First-principles data

| formula | symmetry | case | observed | theory | remark | result |
|---|---|---|---|---|---|---|
| (111) TiAl₂ surface | Fm-3m | 14.2 Å thick layer | - | GGA-PBE | doubtful: the cells may differ in a second way, such as a distortion that only some of them made, so their differences needn't come from the stated change | work function 3.31 eV |
| GaAl5 | C2/m | - | - | GGA-PBEsol | - | minimum interatomic distance 2.791 Å |
| GaCo₂As | - | slab model of the (001) surface, ~9 Å thick, indexed on the ordered crystal's axes, outermost Co replaced by Pt | - | GGA-PBE | doubtful | work function 4.81 eV |
| Sc₂GaN₃ | P-3m1 | - | - | HSEsol | - | calculated E_gap 1.86 eV |
| TiNbGeSi3 | C2 | (100) surface, 6.3 Å film | - | GGA-PBE | - | work function 4.36 eV |
| Ge₂SbGaTe₅ | P3m1 | silicon substituting for antimony (Si_Sb), 1/4 substitution | - | MACE-MPA-0 (machine-learned potential) | doubtful: it includes the strain energy of another functional's geometry | substitutional energy 0.65 eV |
| (10-10) MgSiN₂ surface | R-3m | 6.5 Å thick layer | - | MS2 | doubtful: it includes the strain energy of another functional's geometry | surface energy 3.54 J/m2 |
| Cu₄ZnCaO₆ | Pmm2 | - | - | LDA+U | - | calculated E_gap 0.00 eV |
| Zr2NbCN2 | Imm2 | (010) surface, 6.8 Å film | - | GGA-PBEsol | doubtful | electronic density of states near the Fermi level (within about 0.2 eV) 0.293 states/eV per atom |
| TiK₂F₆ | P-3m1 | - | - | r2SCAN+D3(BJ)-ATM | doubtful: it includes the strain energy of another functional's geometry | heat of formation -3.56 eV/atom |
| InGaAlAs3 | P3m1 | neutral In-on-As antisite (next to 1 Al and 3 In), 24-atom cell, from the pure elements | - | PBE+D4 | doubtful | defect formation energy 2.07 eV |
| (110) 3C-GaP surface | - | 15.4 Å thick layer | electron affinity 3.45 eV (single crystal, (110) face, cleaved surface, approximate preliminary value, photoemission) | HSE06 | - | EA 4.03 eV |
| CuPtAsS₂ | Cmc2₁ | neutral sulfur-site vacancy (V_S) (next to 1 As, 2 Cu and 1 Pt), vs. pure elements, 30 atoms/cell | - | optB88-vdW | doubtful: it includes the strain energy of another functional's geometry | defect formation energy 2.15 eV |
| BiSbTe₃ | - | lead substituting for antimony (Pb_Sb) in a sheet, 1/4 substitution | - | GGA-PBE | - | work function 5.11 eV |
| RbNa3F4 | Pm-3m | - | - | AM05 | - | Debye temperature derived from elastic moduli 364.6 K |
| BiCuOTe | P4/nmm | nitrogen substituting for oxygen (N_O), 25% N doping | - | r²SCAN | - | unit-cell edge length a 4.024 Å; cell length c 9.956 Å; mean dopant–neighbour distance over the 4 closest atoms 2.280 Å; relative change in volume per atom 2.968 % |
| (010) ZnAg₃ surface | C2/m | 8.5 Å thick layer | - | GGA-PBE | - | work function 4.24 eV |
| RuPt2 | Immm | neutral Ru vacancy, 27-atom cell | - | GGA-PBE | - | average outward displacement of the defect's nearest neighbors -0.025 Å; maximum change in position of a host atom 0.068 Å |
| Al₃Ga₂InP₆ | Cm | - | - | PW91 | - | calculated E_gap 1.54 eV |
| (001) Hf₂MgO₅ surface | Cmcm | 15.7 Å thick layer | - | GGA-PBEsol | - | calculated Eg (direct) 3.816 eV |
| AlInZn₃O₆ | R3m | neutral oxygen-site vacancy (V_O) (site 4 of 6), supercell of 33 atoms | - | GGA-PBEsol | - | average outward displacement of the defect's nearest neighbors -0.004 Å; maximum change in position of a host atom 0.029 Å |
| PbCaSr₂O | P4/mmm | - | - | PW91 | - | calculated E_gap 0.00 eV |
| rock-salt LaAs | Fm-3m | Sn substituting for As, 12.5% Sn | - | GGA-PBEsol | doubtful | electronic density of states near the Fermi level (within about 0.4 eV) 0.357 states/eV per atom |
| Rh2CoNiAl4 | P4/mmm | - | - | GGA-PBEsol | - | net magnetic moment μ 0.02 Bohr magnetons per atom |